First-principles data

* LaZn2Al2 (P4/mmm): DFT (PBEsol) basal-plane ρλ 17.11 10⁻¹⁶ Ω m², out-of-plane (c-axis) ρλ product 24.31 10⁻¹⁶ Ω m², Poisson's ratio (Hill) 0.193, speed of sound (longitudinal, polycrystalline) 5.479 km/s, transverse wave speed c_T in a polycrystalline solid 3.378 km/s, θ_D^el 413.4 K
* Ti2GaN (R-3m, no. 166): BEEF-vdW basal-plane ρλ 16.11 10⁻¹⁶ Ω m², out-of-plane (c-axis) ρλ product 15.42 10⁻¹⁶ Ω m²
* YTe (P4/nmm, no. 129): DFT (PBEsol) basal-plane ρλ 15.02 10⁻¹⁶ Ω m², out-of-plane (c-axis) ρλ product 29.96 10⁻¹⁶ Ω m²
* VP (P-6m2): DFT (r2SCAN) basal-plane ρλ 36.72 10⁻¹⁶ Ω m², out-of-plane (c-axis) ρλ product 24.28 10⁻¹⁶ Ω m², energy relative to the NiAs-type phase 27.75 meV per atom
* Ti2InSi (P4/mmm): DFT (PBEsol) basal-plane ρλ 12.84 10⁻¹⁶ Ω m², out-of-plane (c-axis) ρλ product 25.65 10⁻¹⁶ Ω m², Poisson's ratio (Hill) 0.326, speed of sound (longitudinal, polycrystalline) 5.551 km/s, transverse wave speed c_T in a polycrystalline solid 2.823 km/s, θ_D^el 372.1 K
* Cd2PtAg (P4/mmm, no. 123): DFT (PBEsol) basal-plane ρλ 13.40 10⁻¹⁶ Ω m², out-of-plane (c-axis) ρλ product 9.766 10⁻¹⁶ Ω m², Poisson's ratio (Hill) 0.359, speed of sound (longitudinal, polycrystalline) 3.696 km/s, transverse wave speed c_T in a polycrystalline solid 1.731 km/s, θ_D^el 224.1 K
* HfZrO (P3m1): r2SCAN+D3(BJ) basal-plane ρλ 24.33 10⁻¹⁶ Ω m², out-of-plane (c-axis) ρλ product 12.55 10⁻¹⁶ Ω m²
* Nb2MoZn (P4/mmm, no. 123): DFT (PBEsol) basal-plane ρλ 13.10 10⁻¹⁶ Ω m², out-of-plane (c-axis) ρλ product 16.13 10⁻¹⁶ Ω m², Poisson's ratio (Hill) 0.317, speed of sound (longitudinal, polycrystalline) 5.723 km/s, transverse wave speed c_T in a polycrystalline solid 2.960 km/s, θ_D^el 391.3 K
* Zr2MoC2N (P-3m1, no. 164): DFT (PBEsol) basal-plane ρλ 13.04 10⁻¹⁶ Ω m², out-of-plane (c-axis) ρλ product 16.73 10⁻¹⁶ Ω m², Poisson's ratio (Hill) 0.238, speed of sound (longitudinal, polycrystalline) 8.232 km/s, transverse wave speed c_T in a polycrystalline solid 4.827 km/s, θ_D^el 706.3 K
* YAlGa (P-6m2, no. 187), same cell size and shape as YAlSi: r2SCAN+D3(BJ)-ATM basal-plane ρλ 13.77 10⁻¹⁶ Ω m²
* Zr2Al (I4/mmm, no. 139): DFT (PBEsol) basal-plane ρλ 8.835 10⁻¹⁶ Ω m², out-of-plane (c-axis) ρλ product 18.40 10⁻¹⁶ Ω m²
* V2W (P-3m1, no. 164): DFT (r2SCAN) basal-plane ρλ 5.586 10⁻¹⁶ Ω m², out-of-plane (c-axis) ρλ product 6.110 10⁻¹⁶ Ω m²
* ZnNi2AuN (P4/mmm): DFT (PBEsol) basal-plane ρλ 15.44 10⁻¹⁶ Ω m², out-of-plane (c-axis) ρλ product 10.67 10⁻¹⁶ Ω m², Poisson's ratio (Hill) 0.374, speed of sound (longitudinal, polycrystalline) 4.844 km/s, transverse wave speed c_T in a polycrystalline solid 2.171 km/s, θ_D^el 323.2 K
* CaPtAu2 (P4/mmm, no. 123): BLYP basal-plane ρλ 17.21 10⁻¹⁶ Ω m², out-of-plane (c-axis) ρλ product 24.88 10⁻¹⁶ Ω m²
* Pd2AuAl3 (P4/mmm, no. 123): DFT (PBEsol) basal-plane ρλ 9.399 10⁻¹⁶ Ω m², out-of-plane (c-axis) ρλ product 10.54 10⁻¹⁶ Ω m², Poisson's ratio (Hill) 0.384
* Hf2N (P-3m1, no. 164): DFT (r2SCAN) basal-plane ρλ 12.18 10⁻¹⁶ Ω m², out-of-plane (c-axis) ρλ product 10.77 10⁻¹⁶ Ω m²